Computed values

Q: What does r2SCAN meta-GGA give for MgMnRhCu intermetallic (space group I-4m2, no. 119)?
A: The bulk modulus is 123 GPa.

Task: estimate the r2SCAN meta-GGA result for Zr5Sb3S (space group P6_3/mcm, no. 193).
Answer: bulk modulus 123 GPa